Computed values

When a (100)-oriented surface of ordered PtI1.5Cl0.5 (space group P2_1/c) is calculated with the study of adsorption in HSE06+D4 (starting from r²SCAN+rVV10's structures), the adsorption energy E_ads of CO calculated using HSE06 with the D4 dispersion correction is -0.26 eV.